| Compound | Symmetry | System | expt. | Method | Remark | Formation energy from the elements [eV/atom] |
|---|---|---|---|---|---|---|
| Cs4Rb2Mn2O7 | P21/c | - | - | PBE+U | - | -1.70 |
| GaYN2 | P-6m2 | - | - | DFT-PBE | - | -0.89 |
| Pb₃Hf₂SnO₉ | P4mm | - | - | r2SCAN+rVV10 | doubtful: it includes the strain energy of another functional's geometry | -2.50 |
| CaF₂ | Pmc2₁ | - | CaF2 (fluorite, Fm-3m): formation enthalpy = -291.5 kcal/mol | PBE+D3(BJ) | - | -4.07 |
| HgMg₄Te₅ | I-4 | - | - | DFT-PBEsol | - | -0.68 |
| La₂Y₂Sc₂O₉ | P3m1 | - | - | DFT (r2SCAN) | - | -3.66 |
| PbZrBr₆ | P312 | - | - | DFT (LDA) | - | -1.53 |
| CsRbSnFI5 | Imm2 | - | - | DFT (r2SCAN) | - | -1.46 |
| ThPd2Ge2 | I4/mmm | - | - | DFT (r2SCAN) | - | -0.85 |
| CrRuCN | R3m | - | - | AM05 | doubtful: it includes the strain energy of another functional's geometry | 0.18 |
| Gd₂Pd₂Pb | P4/mbm | - | - | PET-OMat-S (machine-learned potential) | - | -0.82 |
| SrFe₂As₄ | Fddd | - | - | DFT-PBE | - | -0.34 |
| Cs₃KAg₂Sb₂ | Pm | - | - | DFT-PBE | - | -0.40 |
| Ge2WO5 | C2/m | - | - | DFT-PBEsol | - | -1.60 |
| Ni2InSn | Fm-3m | - | - | DFT-PBE | - | -0.06 |
| Sn3S2Se | P-3m1 | - | - | MACE-MPA-0 (machine-learned potential) | - | -0.41 |
| Cs₂AgAuI₃Cl₃ | Amm2 | ordering with Amm2 symmetry, 67% of pairs unlike | - | PET-OMat-S+D3(BJ) (machine-learned potential) | - | -1.15 |
| In₂GaSbAs₂ | Cm | - | - | DFT-PBEsol | - | -0.16 |
| Mg₆O₅S | P2/m | - | - | MACE-MPA-0 (machine-learned potential) | - | -2.42 |
| TaMoCN | P3m1 | - | - | DFT-PBE | doubtful: it includes the strain energy of another functional's geometry | -0.44 |
| Li₈CoO₆ | P6₃cm | - | - | DFT-PBE | - | -1.72 |
| IrAuCd₄Al₂ | R3m | - | - | SevenNet-l3i5 (machine-learned potential) | - | -0.13 |
| In2GaAlAs4 | Cm | - | - | DFT-PBEsol | - | -0.26 |
| TaNbO₅ | P2/m | - | - | SevenNet-l3i5 (machine-learned potential) | - | -2.68 |